Simulation summary

| Compound | Space group | Functional | Result |
|---|---|---|---|
| NiLa₂Si₃ | Fmmm | r2SCAN | field gradient Vzz (Ni) 3.09 ×10²¹ V/m²; field gradient's asymmetry (Ni) 0.03; quadrupole coupling size (Ni) 12.1 MHz; highest NQR line (Ni) 6.06 MHz |
| Zn₄NbSc | F-43m | r2SCAN | field gradient Vzz (Sc) 0.00 ×10²¹ V/m²; field gradient Vzz (Nb) 0.00 ×10²¹ V/m²; field gradient Vzz (Zn) 3.18 ×10²¹ V/m²; field gradient's asymmetry (Zn) 0.00; quadrupole coupling size (Zn) 9.39 MHz; highest NQR line (Zn) 2.82 MHz |
| Sn₃ZnNi₄Ca₂ | P-4m2 | r2SCAN | field gradient Vzz (Ca) 0.21 ×10²¹ V/m²; field gradient's asymmetry (Ca) 0.98; quadrupole coupling size (Ca) 0.210 MHz; highest NQR line (Ca) 0.040 MHz; field gradient Vzz (Zn) 3.15 ×10²¹ V/m²; field gradient's asymmetry (Zn) 0.00 |
| Rh₃LaBP | Cmcm | r2SCAN | field gradient Vzz (La) -6.12 ×10²¹ V/m²; field gradient's asymmetry (La) 0.79; quadrupole coupling size (La) 30.5 MHz; highest NQR line (La) 6.10 MHz; field gradient Vzz (B) 0.45 ×10²¹ V/m²; field gradient's asymmetry (B) 0.42 |
| C₈H₈HoNO₉ | P-1 | r²SCAN+rVV10 | field gradient Vzz (N) 1.92 ×10²¹ V/m²; field gradient's asymmetry (N) 0.84; quadrupole coupling size (N) 0.949 MHz; highest NQR line (N) 0.911 MHz |
| GaAu₃Pd₁₂ | P4/mmm | r2SCAN | field gradient Vzz (Ga) -1.30 ×10²¹ V/m²; field gradient's asymmetry (Ga) 0.00; quadrupole coupling size (Ga) 5.36 MHz; highest NQR line (Ga) 2.68 MHz |
| Ti2Ta2NbB6 | Cmmm | r2SCAN | field gradient Vzz (Ti) -1.11 ×10²¹ V/m²; field gradient's asymmetry (Ti) 0.72; quadrupole coupling size (Ti) 6.64 MHz; highest NQR line (Ti) 1.34 MHz; field gradient Vzz (Ta) 8.58 ×10²¹ V/m²; field gradient's asymmetry (Ta) 0.44 |
| CdMgEuAs₂ | P3m1 | r2SCAN | field gradient Vzz (Eu) 0.22 ×10²¹ V/m²; field gradient's asymmetry (Eu) 0.00; quadrupole coupling size (Eu) 4.71 MHz; highest NQR line (Eu) 1.41 MHz; field gradient Vzz (Mg) 0.16 ×10²¹ V/m²; field gradient's asymmetry (Mg) 0.00 |
| Pt₃Pd₂W | P2/m | r2SCAN | field gradient Vzz (W) 14.3 ×10²¹ V/m²; field gradient's asymmetry (W) 0.63; field gradient Vzz (Pd) 5.14 ×10²¹ V/m²; field gradient's asymmetry (Pd) 0.42; quadrupole coupling size (Pd) 82.0 MHz; highest NQR line (Pd) 23.8 MHz |
| Rh₄HfSc₂Y | R-3m | r2SCAN | field gradient Vzz (Hf) -2.75 ×10²¹ V/m²; field gradient's asymmetry (Hf) 0.00; quadrupole coupling size (Hf) 224 MHz; highest NQR line (Hf) 48.1 MHz |
| C₁₇H₁₂BrNO | P-1 | r²SCAN+rVV10 | field gradient Vzz (O) -15.2 ×10²¹ V/m²; field gradient's asymmetry (O) 0.24; quadrupole coupling size (O) 9.44 MHz; highest NQR line (O) 2.80 MHz; field gradient Vzz (N) -7.46 ×10²¹ V/m²; field gradient's asymmetry (N) 0.22 |
| Co₂Ca₂GeC | Immm | r2SCAN | field gradient Vzz (C) -3.99 ×10²¹ V/m²; field gradient's asymmetry (C) 0.01 |
| HgPbBaO₂I₂ | Cm | r²SCAN+rVV10 | field gradient Vzz (Ba) 6.60 ×10²¹ V/m²; field gradient's asymmetry (Ba) 0.13; quadrupole coupling size (Ba) 37.7 MHz; highest NQR line (Ba) 18.9 MHz; field gradient Vzz (Pb) -25.7 ×10²¹ V/m²; field gradient's asymmetry (Pb) 0.93 |
| Co₄BiO₈ | C2/m | r²SCAN+U | field gradient Vzz (Bi) -28.4 ×10²¹ V/m²; field gradient's asymmetry (Bi) 0.46; quadrupole coupling size (Bi) 290 MHz; highest NQR line (Bi) 47.5 MHz |
| Sc5SeS4 | Immm | r2SCAN | field gradient Vzz (Se) 2.17 ×10²¹ V/m²; field gradient's asymmetry (Se) 0.98 |
| Ti₂O₆P | C2/m | r²SCAN+U | field gradient Vzz (P) 1.41 ×10²¹ V/m²; field gradient's asymmetry (P) 0.40 |
| Zr₃Hf₂YN₆ | C2/m | r2SCAN | field gradient Vzz (Y) -2.12 ×10²¹ V/m²; field gradient's asymmetry (Y) 0.01; field gradient Vzz (Hf) 2.07 ×10²¹ V/m²; field gradient's asymmetry (Hf) 0.97; quadrupole coupling size (Hf) 169 MHz; highest NQR line (Hf) 32.4 MHz |
| CuMgSc | P-62m | r2SCAN | field gradient Vzz (Sc) 1.49 ×10²¹ V/m²; field gradient's asymmetry (Sc) 0.12; quadrupole coupling size (Sc) 7.93 MHz; highest NQR line (Sc) 1.70 MHz; field gradient Vzz (Mg) 0.32 ×10²¹ V/m²; field gradient's asymmetry (Mg) 0.64 |
| WTl₂NaF₆ | C2/m | r²SCAN+U | field gradient Vzz (Na) 0.008 ×10²¹ V/m²; field gradient's asymmetry (Na) 0.91; quadrupole coupling size (Na) 0.019 MHz; highest NQR line (Na) 0.011 MHz; field gradient Vzz (Tl) -0.184 ×10²¹ V/m²; field gradient's asymmetry (Tl) 0.81 |
| C₁₀H₁₀Cl₂HgN₆O₂ | P-1 | r²SCAN+rVV10 | field gradient Vzz (O) -13.8 ×10²¹ V/m²; field gradient's asymmetry (O) 0.46; quadrupole coupling size (O) 8.51 MHz; highest NQR line (O) 2.46 MHz; field gradient Vzz (Cl) 10.9 ×10²¹ V/m²; field gradient's asymmetry (Cl) 0.82 |
| NiZr₂ | Pnma | r2SCAN | field gradient Vzz (Ni) 2.84 ×10²¹ V/m²; field gradient's asymmetry (Ni) 0.82; quadrupole coupling size (Ni) 11.1 MHz; highest NQR line (Ni) 6.16 MHz |
| U₂CaBa₃O₉ | P-3m1 | r²SCAN+U | field gradient Vzz (Ca) -0.068 ×10²¹ V/m²; field gradient's asymmetry (Ca) 0.00; quadrupole coupling size (Ca) 0.067 MHz; highest NQR line (Ca) 0.014 MHz |
| GaRh₄Ni₄ | I4/mmm | r2SCAN | field gradient Vzz (Ga) 4.74 ×10²¹ V/m²; field gradient's asymmetry (Ga) 0.00; quadrupole coupling size (Ga) 19.6 MHz; highest NQR line (Ga) 9.79 MHz |
| Pd4Au5In | P-1 | r2SCAN | field gradient Vzz (In) 5.89 ×10²¹ V/m²; field gradient's asymmetry (In) 0.86; quadrupole coupling size (In) 110 MHz; highest NQR line (In) 17.2 MHz |
| HgThV2O8 | I-4m2 | r2SCAN | field gradient Vzz (Th) 12.6 ×10²¹ V/m²; field gradient's asymmetry (Th) 0.00; quadrupole coupling size (Th) 945 MHz; highest NQR line (Th) 284 MHz |
| PaBa₂Cs₃S₆ | C2/m | r²SCAN+rVV10 | field gradient Vzz (Ba) 8.34 ×10²¹ V/m²; field gradient's asymmetry (Ba) 0.15; quadrupole coupling size (Ba) 47.6 MHz; highest NQR line (Ba) 23.9 MHz; field gradient Vzz (Pa) 3.99 ×10²¹ V/m²; field gradient's asymmetry (Pa) 0.32 |
| RuNpBa₂O₆ | Fm-3m | r²SCAN+U | field gradient Vzz (Ba) 0.00 ×10²¹ V/m²; field gradient Vzz (Np) 0.00 ×10²¹ V/m²; field gradient Vzz (Ru) 0.00 ×10²¹ V/m²; field gradient Vzz (O) 4.68 ×10²¹ V/m²; field gradient's asymmetry (O) 0.00; quadrupole coupling size (O) 2.89 MHz |
| ZnMg₃Ba₂Ge₄ | P-4m2 | r2SCAN | field gradient Vzz (Ba) 2.91 ×10²¹ V/m²; field gradient's asymmetry (Ba) 0.33; quadrupole coupling size (Ba) 16.6 MHz; highest NQR line (Ba) 8.45 MHz; field gradient Vzz (Zn) -0.02 ×10²¹ V/m² |
| Mg23Ga6 | Fm-3m | r2SCAN | field gradient Vzz (Ga) 1.47 ×10²¹ V/m²; field gradient's asymmetry (Ga) 0.00; quadrupole coupling size (Ga) 6.09 MHz; highest NQR line (Ga) 3.05 MHz |
| PtLaCa₂Ba | P4/mmm | r2SCAN | field gradient Vzz (Ba) 1.31 ×10²¹ V/m²; field gradient's asymmetry (Ba) 0.00; quadrupole coupling size (Ba) 7.49 MHz; highest NQR line (Ba) 3.75 MHz; field gradient Vzz (Ca) -5.41 ×10²¹ V/m²; field gradient's asymmetry (Ca) 0.09 |
| Ni₅BaSi₂ | Immm | r2SCAN | field gradient Vzz (Ba) -14.9 ×10²¹ V/m²; field gradient's asymmetry (Ba) 0.84; quadrupole coupling size (Ba) 85.2 MHz; highest NQR line (Ba) 47.3 MHz; field gradient Vzz (Si) 0.77 ×10²¹ V/m²; field gradient's asymmetry (Si) 0.49 |
| C15 LaRh2 | Fd-3m | r2SCAN | field gradient Vzz (La) 0.00 ×10²¹ V/m²; field gradient Vzz (Rh) -8.30 ×10²¹ V/m²; field gradient's asymmetry (Rh) 0.00 |